Q: What does r2SCAN give for vanadium substituting for Mo in a sheet of MgTeMoO₆ (1/4 substitution)?
A: The net spin moment of the cell is 1 μB and the largest spin moment on one atom is 0.271 μB.